bcc Mo(110)/H/bcc Mo(110) junction with 12.5 H atoms per nm², listed from the bottom up, close-packed rows parallel
functional: PBEsol
remark: the same calculation in r2SCAN missed its lab check; an idealized interface
lowest work of separation over all cuts: 4.53 J m-2

[1-100]-tilt (1 1 -2 11) symmetric grain boundary in hexagonal close-packed ruthenium
functional: PBEsol
remark: not checked against measurements
ideal work of separation: 4.65 J m-2

Σ51 (551)[1-10] symmetric tilt grain boundary in CsCl-type RhAl
functional: PBEsol
remark: not checked against measurements
ideal work of separation: 3.05 J m-2

Σ43 (335)[1-10] symmetric tilt grain boundary in fcc Cu
functional: RPBE
remark: not checked against measurements; the work of separation may be too high; may not be converged; may depend on the cell's size
ideal work of separation: 1.99 J m-2

Σ9 (771)/(-5-57)[1-10] asymmetric tilt grain boundary in rock-salt TiN
functional: RPBE
remark: not checked against measurements; a lower structure may exist
ideal work of separation: 2.84 J m-2

the Σ29 (520)[001] symmetric tilt grain boundary in diamond-cubic Si
functional: PBEsol
remark: not checked against measurements
ideal work of separation: 2.56 J m-2

Σ59 (553)[1-10] symmetric tilt grain boundary in CsCl-type RuAl
functional: PBEsol
remark: not checked against measurements
ideal work of separation: 4.56 J m-2

Σ11(77-1)/(-5-57)[1-10] asymmetric tilt GB in fcc Ir
functional: RPBE
remark: not checked against measurements
ideal work of separation: 3.45 J m-2

the fcc Rh(111) / 7.1 S atoms per nm² / fcc Rh(111) junction, listed from the bottom up, close-packed rows parallel, the two leads twinned
functional: RPBE
remark: the same calculation in r2SCAN missed its lab check; an idealized interface; the parted faces rebuild
lowest work of separation over all cuts: 1.70 J m-2

Σ5 (310)[001] symmetric tilt grain boundary in C11b WSi2
functional: PBEsol
remark: not checked against measurements
ideal work of separation: 4.23 J m-2

the Σ5 (790)/(11 -3 0)[001] asymmetric tilt grain boundary in bcc W
functional: RPBE
remark: not checked against measurements
ideal work of separation: 4.36 J m-2

the (11-24)[1-100] symmetric tilt grain boundary in AlB2-type TiB2
functional: RPBE
remark: not checked against measurements; a lower structure may exist; the cut leaves faces that lie above the crystal's plain ones
ideal work of separation: 4.39 J m-2